When a thin film exposing the (11-20) face of Pt-Ni-Ag compound Pt2NiAg (thickness ~8 Å, Au replacing the outermost Ag atoms) is calculated with HSE12, the DOS near E_F (about ±0.2 eV) is 0.209 states/eV per atom, the spin polarisation of the electronic states near the Fermi level is -23.56 % and the highest spin moment of any atom is 1.541 μ_B.